Calculated properties

Calculations on the (010) surface of MgGeN2 [P21/c] (9.8 Å film) with HSE12 yield an electron affinity of 2.58 eV.

Calculations on the (100) facet of CaHOF [Pmn2_1] (10.6 Å slab) with DFT-LDA yield an electron affinity of 1.95 eV.